GGA-PBEsol run on Co (space group Fm-3m, No. 225), under (111)[11-2] shear, all other stress components relaxed (remark: past the first instability in PBEsol) finished: Co–Co distance for the most elongated Co–Co neighbor pair under 10.5% shear strain = 2.565 Å, Co–Co distance for the most elongated Co–Co neighbor pair under 12.2% shear strain = 2.584 Å, Co–Co distance for the most elongated Co–Co neighbor pair under 14% shear strain = 2.603 Å, Co–Co distance for the most elongated Co–Co neighbor pair under 15.7% shear strain = 2.622 Å, Co–Co distance for the most elongated Co–Co neighbor pair under 17.5% shear strain = 2.643 Å, Co–Co distance for the most elongated Co–Co neighbor pair under 21% shear strain = 2.684 Å